Calculated properties

crystal, space group, case, method, remark, result
δ-TiN, -, under uniaxial strain of +0.5% in the [111] direction, DFT (PBE), -, "density of states within about 0.2 eV of the Fermi level 0.427 states/eV per atom; mean Fermi velocity 6.970 10⁵ m/s; energy relative to the unstrained cell 0.274 meV/atom; uniaxial stress, positive in tension 1.976 GPa"
CSi5N8, I-4, -, PET-OMat-S+D3(BJ) (machine-learned potential), -, bulk modulus 274 GPa
SnTiPb2O6, Pmm2, (100)-plane biaxial strain: +1.5%, revPBE, doubtful, hole mass (harmonic mean over directions) 0.686 m_e
SnZrPb2O6, Fm-3m, -, DFT (PBEsol), -, mean electron effective mass 0.28 electron masses
SnPb7Pt2, Cm, "+1% (001) biaxial strain, out-of-plane dimension fixed", DFT (PBEsol), -, mean distance to the nearest neighbour 2.875 Å; shortest distance from Pt to its first shell of neighbours 2.755 Å; longest distance from Pt to its first shell of neighbours 2.964 Å
ordered Sn0.25Si0.75, P2/m, -, r2SCAN meta-GGA, -, calculated smallest direct gap 0.455 eV
HgSiN2, P3m1, "+2.4% biaxial strain in the (11-20) plane, other dimensions held", DFT (PBE), doubtful, density of states within about 0.2 eV of the Fermi level 0.133 states/eV per atom; energy relative to the unstrained cell 14.64 meV/atom
K6ZnTe4, P63mc, on the lattice of K6CdTe4, DFT (PBE), -, mean distance to the nearest neighbour 3.207 Å; mean distance from the Zn site to its 4 nearest neighbours 2.775 Å